Mg2NZr2 [P-3m1] by r²SCAN -> density ρ 4.28 g cm⁻³, formation energy ΔEcp relative to the most competing phases 25 meV per atom, cohesive energy per atom 4.72 eV per atom, DOS(EF) 0.47 per eV per atom
LiN3Ta4 [R-3m] by r²SCAN -> density ρ 12.76 g cm⁻³, formation energy ΔEcp relative to the most competing phases 106 meV per atom, cohesive energy per atom 6.97 eV per atom, DOS(EF) 0.22 per eV per atom
BeGe2Hf3Ti3 [P-62m] by r²SCAN -> density ρ 8.93 g cm⁻³, formation energy ΔEcp relative to the most competing phases -2 meV per atom, cohesive energy per atom 5.51 eV per atom, DOS(EF) 0.81 per eV per atom
Ga2GeP4Zn [I-42m] by r²SCAN -> density ρ 4.15 g cm⁻³, cohesive energy per atom 3.47 eV per atom
AlN5Na2OSi3 [Pc] by r²SCAN -> density ρ 3.11 g cm⁻³, formation energy ΔEcp relative to the most competing phases -3 meV per atom, cohesive energy per atom 5.40 eV per atom
BeV2 [I4/mcm] by r²SCAN -> density ρ 5.18 g cm⁻³, cohesive energy per atom 4.45 eV per atom, DOS(EF) 0.469 per eV per atom
As2KMn2NaO2Ti [I4mm] by r²SCAN -> density ρ 4.48 g cm⁻³, cohesive energy per atom 4.22 eV per atom
NbW9 [Cmmm] by r²SCAN -> density ρ 18.05 g cm⁻³, formation energy ΔEcp relative to the most competing phases 5 meV per atom, cohesive energy per atom 7.84 eV per atom, DOS(EF) 0.37 per eV per atom
Ta8CoSi3 [P4/mcc] by r²SCAN -> density ρ 13.86 g cm⁻³, formation energy ΔEcp relative to the most competing phases 21 meV per atom, cohesive energy per atom 7.38 eV per atom, DOS(EF) 0.50 per eV per atom
MnO2Zn [P3m1] by r²SCAN -> density ρ 5.11 g cm⁻³, formation energy ΔEcp relative to the most competing phases 21 meV per atom, cohesive energy per atom 4.35 eV per atom
B4CHf3 [R-3m] by r2SCAN+rVV10 -> density ρ 11.69 g cm⁻³, cohesive energy per atom 7.70 eV per atom, DOS(EF) 0.095 per eV per atom
Ga2NTa5 [I4/mmm] by r²SCAN -> density ρ 14.04 g cm⁻³, formation energy ΔEcp relative to the most competing phases 256 meV per atom, cohesive energy per atom 6.64 eV per atom, DOS(EF) 0.50 per eV per atom
Cu3Si (tricopper silicide) [P6_3/mmc] by r²SCAN -> density ρ 7.80 g cm⁻³, formation energy ΔEcp relative to the most competing phases 24 meV per atom, cohesive energy per atom 4.14 eV per atom, DOS(EF) 0.25 per eV per atom
Mn2FeCoNi2 [P4mm] by r²SCAN -> density ρ 7.82 g cm⁻³, formation energy ΔEcp relative to the most competing phases 42 meV per atom, cohesive energy per atom 4.42 eV per atom, DOS(EF) 0.54 per eV per atom
Bi2Mg4O9 [R-3c] by r²SCAN -> density ρ 5.88 g cm⁻³, cohesive energy per atom 4.31 eV per atom
CsN2Pa [I-42d] by r²SCAN -> density ρ 6.39 g cm⁻³, cohesive energy per atom 5.19 eV per atom